First-principles data

Task: estimate the TASK result for an O vacancy near the interface of amorphous Al<sub>2</sub>O<sub>3</sub> on bixbyite In<sub>2</sub>O<sub>3</sub>(001) (depth in a-Al<sub>2</sub>O<sub>3</sub> = 1.9 Å, relative to interface 1) (remark: one site in one model; shallow levels aren't counted; includes a wider rearrangement of the stack; a lower structure may be missing).
Answer: q (stable for all E<sub>F</sub> in the bixbyite In<sub>2</sub>O<sub>3</sub> gap) 2 e